DFT results

orthorhombic CsBaInF₆ in Imma | r²SCAN shifted to the HSE06 gap | refractive index na at 589 nm: 1.46 | refractive index along the b axis at 589 nm: 1.48 | nc(589 nm): 1.47
orthorhombic Rb₂K₂P₃ in Cmcm | r²SCAN+rVV10 shifted to the HSE06 gap | refractive index na at 589 nm: 1.68 | refractive index along the b axis at 589 nm: 2.46 | nc(589 nm): 3.83
monoclinic La₂AgS₄ in P2₁/c | r²SCAN shifted to the HSE06 gap | 589 nm refractive index along an indicatrix axis inclined at 46° to a: 2.80 | refractive index along the b axis at 589 nm: 2.84 | n at 589 nm along the indicatrix axis 33° from the crystallographic c axis: 2.86
monoclinic La₂Ti₂O₇ in C2/m | r²SCAN shifted to the HSE06 gap | n at 589 nm along the indicatrix axis 31° from the crystallographic c axis: 1.92 | refractive index along the b axis at 589 nm: 1.96 | 589 nm refractive index along an indicatrix axis inclined at 43° to a: 1.97
tetragonal CsKMg₂As₂ in P4mm | r²SCAN+rVV10 shifted to the HSE06 gap | refractive index perpendicular to the c axis at 589 nm: 2.96 | nc(589 nm): 2.89
rhombohedral K₃Ho₃NpS₈ in R3̄m | r²SCAN+rVV10 shifted to the HSE06 gap | refractive index perpendicular to the c axis at 589 nm: 2.22 | nc(589 nm): 2.05
monoclinic Li₂USnSe₄ in P2/m | r²SCAN shifted to the HSE06 gap | index of refraction for 589 nm light polarized perpendicular to the bc-plane: 2.75 | nc(589 nm): 3.06 | refractive index along the b axis at 589 nm: 3.67
monoclinic Ga₂TeS₂ in Cc | r²SCAN shifted to the HSE06 gap | 589 nm refractive index along an indicatrix axis inclined at 20° to a: 2.79 | refractive index along the b axis at 589 nm: 3.01 | n at 589 nm along the indicatrix axis 50° from the crystallographic c axis: 2.99
monoclinic C₉H₁₃N₃O₅ in P2₁ | r²SCAN+rVV10 shifted to the HSE06 gap | refractive index along the b axis at 589 nm: 1.60 | 589 nm refractive index along an indicatrix axis inclined at 20° to a: 1.68 | n at 589 nm along the indicatrix axis 24° from the crystallographic c axis: 1.71
monoclinic RbCdTiCl₆ in Cc | r²SCAN+U+rVV10 shifted to the HSE06 gap | n at 589 nm along the indicatrix axis 15° from the crystallographic c axis: 1.73 | refractive index along the b axis at 589 nm: 1.76 | 589 nm refractive index along an indicatrix axis inclined at 15° to a: 1.77
orthorhombic Cd₂ZnS₃ in Imm2 | r²SCAN shifted to the HSE06 gap | refractive index na at 589 nm: 2.44 | refractive index along the b axis at 589 nm: 2.46 | nc(589 nm): 2.45
perovskite SrHfS3 in Pnma | r²SCAN shifted to the HSE06 gap | refractive index na at 589 nm: 3.01 | refractive index along the b axis at 589 nm: 2.99 | nc(589 nm): 2.95